S substitutional at the Ga site of freestanding single-layer GaS by rev-vdW-DF2 (remark: a further charge may be stable) -> preferred charge state when the Fermi level lies at the middle of the band gap -1 e
W-substitutional Fe in freestanding ML 2H-WSe2 by HSE06 (remark: a charge is only barely stable) -> preferred charge state when the Fermi level lies at the middle of the band gap 0.00 e, largest stable q (signed) 1 e, stable charge state, min. -1 e